WC (P6_3/mmc) by BLYP → density of states within about 0.2 eV of the Fermi level 0.319 states/eV per atom, energy relative to the WC type structure 199.8 meV/atom
PdCr2Te4 (C2/m) by PBEsol (remark: not the ground state) → density of states within about 0.2 eV of the Fermi level 0.512 states/eV per atom, spin polarisation near the Fermi level 19.43 %, largest spin moment on one atom 2.840 μB
cubic perovskite SrNbO3 (Pm-3m), +1.6% biaxial strain in the (111) plane by TM → density of states within about 0.2 eV of the Fermi level 0.252 states/eV per atom, energy relative to the unstrained cell 5.065 meV/atom, mean in-plane stress, positive in tension 4.021 GPa
Nb2MoGe2Si4 (C2), under 6 GPa by LDA → density of states within about 0.2 eV of the Fermi level 0.339 states/eV per atom
AgAuNiSn (P3m1) by LDA (remark: doubtful: it relaxed to a cell whose proportions differ from the given one's by over 8%) → density of states within about 0.2 eV of the Fermi level 0.426 states/eV per atom, mean Fermi velocity 5.759 10⁵ m/s
Zr3CuN (Cmcm) by r2SCAN → density of states within about 0.2 eV of the Fermi level 0.650 states/eV per atom, shear modulus (Hill average) 74.70 GPa, Young's modulus (Hill average) 192.7 GPa, Poisson's ratio (Hill average) 0.290, longitudinal speed of sound in a polycrystal 5.984 km/s, transverse speed of sound in a polycrystal 3.257 km/s
Sc4AgMg2In (R-3m) by PBEsol → density of states within about 0.2 eV of the Fermi level 0.976 states/eV per atom
Ni2CuIn2 (P-3m1) by r2SCAN → density of states within about 0.2 eV of the Fermi level 0.567 states/eV per atom